Formula, Symmetry, Theory, VB1–VB2 splitting [eV]
K2Bi(CO3)(PO4), P21/m, r2SCAN, 0.00
C5H5N9, P-1, r2SCAN+rVV10, 0.00
C26H36N2O4, P-1, r2SCAN+rVV10, 0.03
K2Ag2HfS4, C222, r2SCAN+rVV10, 0.24
Na2ScInS4, P2/m, r2SCAN, 0.00
NaLaCdCl6, P-31c, r2SCAN+rVV10, 0.00
cubic K2NaYF6, -, r2SCAN, 0.00
Ca2SnS4, Pnma, r2SCAN+rVV10, 0.00